low-density amorphous structure of InGaZnO4 at 4.75 grams per cubic centimetre, O atom (neighbours Ga at 1.81 Å (which has 3 O), Ga at 1.91 Å (4 O), In at 2.22 Å (5 O); 3.14 Å from the defect) at an O vacancy (charge +2; the missing O was bonded to 1 In and 1 Ga; nearest metals In at 2.4 Å, Ga at 2.5 Å, In at 3.0 Å, Ga at 3.3 Å and Zn at 3.3 Å) by DFT-r2SCAN (remark: such values missed their lab check; a learned potential made the glass; includes a lasting rearrangement of the glass) -> ¹⁷O quadrupole coupling constant (C_Q) 5.02 MHz, asymmetry parameter η of the electric field gradient tensor 0.52